DFT results

Fe7 Ni3 Pd1 Rh3 (P4mm, #99)
functional: HISS
remark: doubtful: the run may have ended in a false, metastable or unconverged electronic or spin state
total magnetic moment per atom: 1.92 μB per atom

Ge2 Mn1 Pd1 Y1 (I-4m2, #119)
functional: GAM
total magnetic moment per atom: 0.84 μB per atom

Cr1 Ga2 O8 Te1 (Cmmm, #65)
functional: r²SCAN
total magnetic moment per atom: 0.17 μB per atom

Ni5 Pd1 Pt4 (P4/mmm, #123)
functional: r²SCAN
total magnetic moment per atom: 0.64 μB per atom

C1 Si1 Sn1 V1 (Pmm2, #25)
functional: GGA-PBEsol
total magnetic moment per atom: 0.69 μB per atom

Nb2MoNi (Fm-3m), on the lattice of Nb2MoRu
functional: HSE
remark: doubtful: the cells may be in different spin or electronic states, so their differences needn't come from the stated change
total magnetic moment per atom: 0.47 μB per atom

Fe1 Mn1 O3 (P21/m, #11), P = 12 GPa
functional: HSE
total magnetic moment per atom: 1.40 μB per atom

MnFePt4Ga2 (P4/mmm)
functional: GGA-PBEsol
total magnetic moment per atom: 0.92 μB per atom

CuPbF6 (P-31c)
functional: TASK
total magnetic moment per atom: 0.12 μB per atom

In2 Pu1 (Cmmm, #65)
functional: HSE
remark: not the ground state
total magnetic moment per atom: 0.00 μB per atom

Ni1 O3 Sc1 (Pnma, #62), magnetic moments reversed on every other (001) plane
functional: HSE
total magnetic moment per atom: 0.00 μB per atom

Fe4 Nb1 Pt2 Ta1 (P4/mmm, #123), magnetic ordering: ferromagnetic
functional: r²SCAN
total magnetic moment per atom: 0.72 μB per atom